Computed values

Formula  Symmetry  Theory  Electrons per atom (filled shells, Hf 5d)  Band centre from the Fermi level (filled shells, Hf 5d) [eV]  Electrons per atom (filled shells, Ni 3d)  Band centre from the Fermi level (filled shells, Ni 3d) [eV]  Electrons per atom (filled shells, Ag 4d)  Band centre from the Fermi level (filled shells, Ag 4d) [eV]
AgHfNi$_{4}$  F$\bar{4}$3m  r²SCAN  3.2  -2.83  8.9  -1.95  9.7  -5.33